DFT results

r2SCAN+U run on Nd2NiO4 in I4/mmm finished: distance to the next valence band of its spin = 0.68 eV
r2SCAN+rVV10 run on Na3Y2TiTe6 in C2/m finished: distance to the next valence band of its spin = 0.24 eV